Computed values

O-deficient, Ca-doped monoclinic ZrO2 (P21/c), 6.25% of cation sites holding Ca and 3.12% of O sites empty for charge neutrality, 0% biaxial strain relative to the polar phase's (001) plane, lowest-energy orientation for this phase, one Zr30Ca2O62 SQS cell | PBEsol (remark: not checked against measurements) | shortest edge of the pseudocubic cell: 5.079 Å | middle edge of the pseudocubic cell: 5.206 Å | longest edge of the pseudocubic cell: 5.340 Å